Formula, Symmetry, Theory, Average Ti-site bond length (10 nearest neighbors) [Å]
W3TiSi5, Cm, DFT-r2SCAN, 2.679
Ti3MoSi8, P2/m, DFT-PBE, 2.676